Calculated properties

At the LDA level, the (010) surface of CdSb (space group Pbca) (4.1 Å film) shows a γ<sub>surf</sub> of 0.43 J/m².

According to PBE, the (10-10) facet of titanium mononitride (TiN) (space group #194) (5.0 Å film) (remark: doubtful: it includes the strain energy of another functional's geometry) has a γ<sub>surf</sub> of 2.07 J/m².

According to PBEsol, the (110) facet of intermetallic Li<sub>2</sub>MgTl (space group #225) (7.1 Å film) has a γ<sub>surf</sub> of 0.69 J/m².

According to r2SCAN+SOC, the (110) surface of SrCu2Sb2 (space group P4/nmm) (9.0 Å film) (remark: doubtful: it includes the strain energy of another functional's geometry) has a γ<sub>surf</sub> of 0.65 J/m².

According to PET-OMAD-S+D3(BJ) (machine-learned potential), the (110) facet of ordered KBr<sub>0.5</sub>I<sub>0.5</sub> (space group #123) (14.8 Å film) has a γ<sub>surf</sub> of 0.32 J/m².

At the PBEsol level, the (11-20) facet of Ge<sub>5</sub>SSe<sub>2</sub>Te<sub>2</sub> (space group #160) (4.0 Å film) shows a γ<sub>surf</sub> of 0.26 J/m².

At the PBE level, the (100) surface of orthorhombic PtSi (space group Pnma) (8.5 Å film) shows a γ<sub>surf</sub> of 1.47 J/m².

According to PBEsol, the (010) facet of Sc<sub>2</sub>TiSiO<sub>7</sub> (space group #8) (13.0 Å film) has a γ<sub>surf</sub> of 1.28 J/m².

At the CHGNet 0.3.0 (machine-learned potential) level, the (001) facet of copper (Cu) (space group #225) (10.9 Å film) shows a γ<sub>surf</sub> of 1.02 J/m². When Cu (Fm-3m) is measured, the mean surface energy is 1.7 J/m² (solid-vapor).

At the LDA level, the (110) surface of zinc-blende GaBi (space group F-43m) (11.2 Å film) (remark: doubtful: it includes the strain energy of another functional's geometry) shows a γ<sub>surf</sub> of 0.53 J/m².

At the LDA level, the (010) facet of intermetallic NbMo (space group #65) (18.2 Å film) (remark: doubtful: it includes the strain energy of another functional's geometry) shows a γ<sub>surf</sub> of 2.80 J/m².

According to r2SCAN, the (001) surface of WIrO4 (space group P21/c) (5.2 Å film) (remark: doubtful: it includes the strain energy of another functional's geometry) has a γ<sub>surf</sub> of 0.92 J/m².

According to MS2, the (100) facet of orthorhombic osmium diboride (space group #59) (7.2 Å film) (remark: doubtful: it includes the strain energy of another functional's geometry) has a γ<sub>surf</sub> of 2.97 J/m².

According to PBE, the (100) facet of GeSc<sub>2</sub>Te<sub>4</sub> (space group #119) (5.9 Å film) has a γ<sub>surf</sub> of 0.13 J/m².

At the PBE level, the (110) facet of zincblende gallium(III) phosphide (15.4 Å film) (remark: doubtful: it includes the strain energy of another functional's geometry) shows a γ<sub>surf</sub> of 0.76 J/m². Measurements on it find a surface energy of 0.94 J/m² ((110) face, fracture energy, fracture experiments).

At the SCAN level, the (001) facet of rocksalt aluminum arsenide (13.1 Å film) (remark: doubtful: it includes the strain energy of another functional's geometry) shows a γ<sub>surf</sub> of 0.47 J/m².

According to PET-OMAD-S (machine-learned potential), the (0001) facet of hexagonal tantalum disilicide (11.0 Å film) has a γ<sub>surf</sub> of 2.26 J/m².

According to r2SCAN, the (100) facet of ordered W<sub>0.5</sub>Mo<sub>0.5</sub>Si<sub>2</sub> (space group #65) (9.1 Å film) (remark: doubtful: it includes the strain energy of another functional's geometry) has a γ<sub>surf</sub> of 2.33 J/m².

At the PBEsol level, the (010) surface of CoNiGeSi (space group Pmc21) (11.6 Å film) shows a γ<sub>surf</sub> of 2.25 J/m².

According to PBEsol, the (100) surface of Sr2MgWO6 (space group I4/m) (8.2 Å film) (remark: doubtful: it includes the strain energy of another functional's geometry) has a γ<sub>surf</sub> of 1.48 J/m².

At the PBE level, the (001) facet of titanium orthosilicate (TiSiO<sub>4</sub>) (space group #13) (4.5 Å film) (remark: doubtful: it includes the strain energy of another functional's geometry) shows a γ<sub>surf</sub> of 1.09 J/m².

At the PBEsol level, the (010) facet of Ta<sub>3</sub>CN<sub>2</sub> (space group #38) (13.5 Å film) shows a γ<sub>surf</sub> of 3.80 J/m².

According to optB88-vdW, the (010) facet of bismuth indium sulfide BiInS<sub>3</sub> (space group #11) (7.7 Å film) (remark: doubtful: it includes the strain energy of another functional's geometry) has a γ<sub>surf</sub> of 0.53 J/m².

At the PBEsol level, the (110) surface of TiCoNiAl (space group P4mm) (4.1 Å film) shows a γ<sub>surf</sub> of 1.84 J/m².

According to r2SCAN, the (010) facet of In<sub>4</sub>NPAs<sub>2</sub> (space group #8) (8.3 Å film) (remark: doubtful: it includes the strain energy of another functional's geometry) has a γ<sub>surf</sub> of 0.55 J/m².

According to PBEsol, the (11-20) facet of Li<sub>4</sub>NCl (space group #166) (7.2 Å film) has a γ<sub>surf</sub> of 0.58 J/m².

At the MACE-MPA-0 (machine-learned potential) level, the (11-20) facet of silicon carbide (SiC) (space group #166) (13.9 Å film) shows a γ<sub>surf</sub> of 1.86 J/m². Experiment gives SiC (phase not stated) a mean surface energy of 2.8 J/m² (ceramic).

At the MACE-MPA-0+D3(BJ) (machine-learned potential) level, the (010) facet of Al<sub>2</sub>GeSiO<sub>7</sub> (space group #8) (11.8 Å film) shows a γ<sub>surf</sub> of 1.92 J/m².

At the LDA level, the (10-10) facet of Ti<sub>3</sub>CN<sub>2</sub> (space group #164) (5.2 Å film) (remark: doubtful: it includes the strain energy of another functional's geometry) shows a γ<sub>surf</sub> of 3.74 J/m².

According to MACE-MPA-0 (machine-learned potential), the (010) surface of ZrTiN2O (space group Cc) (10.8 Å film) has a γ<sub>surf</sub> of 1.27 J/m².

At the PBEsol level, the (100) facet of ThSbTe (space group #129) (4.4 Å film) shows a γ<sub>surf</sub> of 0.79 J/m².

According to PET-OMAD-S (machine-learned potential), the (100) surface of ZrTiSi2 (space group Pmn21) (3.7 Å film) has a γ<sub>surf</sub> of 2.09 J/m².